| Crystal | Space group | Method | Calculated band gap [eV] | measured |
|---|---|---|---|---|
| perovskite potassium trifluoronickelate | - | B3LYP | 5.87 | band gap 6.2 eV (cubic perovskite, approximate value) |
| Gd2O3 | Ia-3 | B3LYP | 5.45 | band gap 5.5 eV |